Simulation summary

Task: estimate the ωB97M-V//ωB97X-D3(BJ) result for gaseous Si(vinyl) (name: vinylsilicon).
Answer: ΔE_relax (cation, neutral geometry → cation geometry) -0.27 eV and E(anion, optimized) − E(anion, neutral geometry) -0.03 eV